Task: estimate the PBEsol on r2SCAN geometries result for Sb in solid solution in iridium dioxide (P4<sub>2</sub>/mnm) (chemical potentials bounded by the elemental phases or spontaneous vacancy formation, competing compounds not considered) (remark: not checked against measurements; this route is in doubt).
Answer: equilibrium activation energy of diffusion as an interstitial, from its most stable site (Ir-rich) 6.88 eV and equilibrium activation energy of diffusion as an interstitial, from its most stable site (O-rich) 9.53 eV

Task: estimate the RPBE on r2SCAN geometries result for Pt in solid solution in rhodium silicide (Pnma) (chemical potentials bounded by the elemental phases or spontaneous vacancy formation, competing compounds not considered) (remark: not checked against measurements).
Answer: equilibrium activation energy of diffusion as an interstitial, from its most stable site (Rh-rich) 3.17 eV and equilibrium activation energy of diffusion as an interstitial, from its most stable site (Si-rich) 4.76 eV

Q: What does optB86b-vdW on r2SCAN geometries give for Cd in solid solution in trinickel silicide (Pm-3m) (chemical potentials bounded by the elemental phases or spontaneous vacancy formation, competing compounds not considered) (remark: not checked against measurements)?
A: The equilibrium activation energy of diffusion as an interstitial, from its most stable site (Ni-rich) is 5.87 eV and the equilibrium activation energy of diffusion as an interstitial, from its most stable site (Si-rich) is 5.31 eV.

Task: estimate the RPBE on r2SCAN geometries result for Mn in solid solution in zirconium monocarbide (Fm-3m) (chemical potentials bounded by the elemental phases or spontaneous vacancy formation, competing compounds not considered) (remark: not checked against measurements).
Answer: equilibrium activation energy of diffusion as an interstitial, from its most stable site (Zr-rich) 3.96 eV and equilibrium activation energy of diffusion as an interstitial, from its most stable site (C-rich) 4.83 eV

Q: What does RPBE on r2SCAN geometries give for Ir in solid solution in divanadium nitride (P-31m) (chemical potentials bounded by the elemental phases or spontaneous vacancy formation, competing compounds not considered) (remark: not checked against measurements)?
A: The equilibrium activation energy of diffusion as an interstitial, from its most stable site (V-rich) is 4.43 eV and the equilibrium activation energy of diffusion as an interstitial, from its most stable site (N-rich) is 5.71 eV.

Task: estimate the RPBE on r2SCAN geometries result for Ta in solid solution in iridium monosilicide (Pnma) (chemical potentials bounded by the elemental phases or spontaneous vacancy formation, competing compounds not considered) (remark: not checked against measurements).
Answer: equilibrium activation energy of diffusion as an interstitial, from its most stable site (Ir-rich) 3.62 eV and equilibrium activation energy of diffusion as an interstitial, from its most stable site (Si-rich) 4.01 eV

Q: What does RPBE on r2SCAN geometries give for Nb in solid solution in zirconium mononitride (Fm-3m) (chemical potentials bounded by the elemental phases or spontaneous vacancy formation, competing compounds not considered) (remark: not checked against measurements)?
A: The equilibrium activation energy of diffusion as an interstitial, from its most stable site (Zr-rich) is 9.85 eV and the equilibrium activation energy of diffusion as an interstitial, from its most stable site (N-rich) is 11.82 eV.